First-principles data

Si₂CN₄ in Aea2, orthorhombic (under biaxial strain of +1.2% in the (001) plane) was studied in GFN1-xTB (tight binding), where its ΔE vs. the undeformed cell equals 4.132 meV atom⁻¹ and its average in-plane normal stress (+ tensile, − compressive) equals 3.829 GPa.

Within MACE-MPA-0 (machine-learned potential), NbTaC in P3m1, trigonal is found to have a frequency of the lowest Γ-point optical mode (negative values denote imaginary frequencies) of 133.2 cm^-1.

Within DFT-LDA, AlTiCN in P4/mmm is found to have a volume of 9.1 Å³ per atom.

FeTe in P6₃/mmc, hexagonal was studied in DFT (PBE) (remark: not the ground state), where its net magnetization equals 0.00 μB per atom.

Within DFT-LDA, a sheet of CdI2 (-1% biaxial strain in its plane) is found to have an E_vac − E_CBM of 3.97 eV.

Within r2SCAN meta-GGA, purple gold (Al₂Au) (uniaxially strained by -1% along [111]) (remark: without LO-TO splitting) is found to have a maximum zone-center phonon frequency (no LO-TO splitting) of 267 cm^-1.

Within HSE06 hybrid DFT, In3GaP3Sb in Pmm2 (+3.38% shear strain between [001] and [100]) is found to have a calculated energy gap of 0.57 eV.

Ni₅IrFe₂ in I4/mmm, tetragonal (pressurized to 8 GPa) was studied in SevenNet-0 (machine-learned potential), where its volume equals 11.0 Å³ per atom.

Within r2SCAN meta-GGA, Rh2O3(III)-type In₂O₃ (strained +0.75% in shear between [100] and [001]) is found to have a harmonic mean of the directional hole effective masses of 2.180 m_0, a ΔE vs. the undeformed cell of 0.177 meV atom⁻¹ and a τ of 0.601 GPa.

AlGaInN₃ in Imm2, orthorhombic was studied in DFT (PBEsol), where its harmonic mean of the directional hole effective masses equals 0.551 m_0.

Within DFT (PBEsol), Ni₂PdCoGe₄ in Pm, monoclinic (uniaxially strained by +1.5% along [100]) is found to have a maximum distance from Pd to its first-shell neighbors of 2.902 Å and an average transverse strain of -0.626 %.

NbPt2Ta3 in Pmc21 was studied in DFT-LDA, where its formation energy from the elements equals -0.34 eV per atom.

Ta₃Hf₂C₅ in C2/m, monoclinic was studied in r2SCAN meta-GGA, where its electronic density of states near the Fermi level (within about 0.2 eV) equals 0.247 states/eV per atom.

Within DFT (PBEsol), AlInPAs in Pmm2, orthorhombic is found to have a lattice constant a of 4.078 Å, a lattice constant b of 4.086 Å, a cell length c of 17.32 Å, a crystallographic density D_x of 4.275 g/cc and a mean nearest-neighbour distance of 2.486 Å.

Within DFT-LDA, an atomically thin sheet of InTe (-2% equibiaxial in-plane strain) is found to have a calculated energy gap of 1.63 eV.

Hf₂CaPbO₆ in I-42m, tetragonal was studied in MACE-MPA-0 (machine-learned potential), where its volume equals 13.7 Å³ per atom.

Within DFT-LDA, Hg₂CdMg₂Te₅ in I-4m2, tetragonal (under biaxial strain of -3% in the (110) plane) is found to have an ε_zz (z normal to the (110) plane) of 4.002 %.

Within DFT (PBEsol), ZrSiGe₂ in P3m1, trigonal (remark: doubtful: it includes the strain energy of another functional's geometry) is found to have a formation energy from the elements of 0.30 eV per atom.

Within DFT (PBE), Mn₅Nb₅Si₆ in P31m, trigonal is found to have a net magnetization of 0.58 μB per atom.

SnCdSTe in P3m1, trigonal (with the lattice vectors of CdHgSTe) was studied in DFT (PBEsol), where its mean nearest-neighbour distance equals 2.687 Å and its Sn-site bond length averaged over the 4 nearest neighbours equals 2.916 Å.

Within GFN1-xTB (tight binding), Ni₃PtSi₄ in Pm, monoclinic (under biaxial strain of -1.2% in the (010) plane) (remark: doubtful: it relaxed to a cell whose proportions differ from the given one's by over 8%) is found to have a ΔE vs. the undeformed cell of 1.380 meV atom⁻¹ and an average in-plane normal stress (+ tensile, − compressive) of -1.392 GPa.

Within DFT (PBEsol), wurtzite ZnO in P63mc (remark: doubtful) is found to have an average high-frequency dielectric constant of 5.704. As measured, it has an electronic permittivity of 3.7.

cadmoselite (CdSe) (under biaxial strain of +1.5% in the (0001) plane) was studied in DFT (PBEsol), where its ε_zz (z normal to the (0001) plane) equals -1.363 %.

Within DFT (PBE), Sc5Al3N8 in P2/m (Pm order with 46% unlike pairs) is found to have a volume of 10.4 Å³ per atom.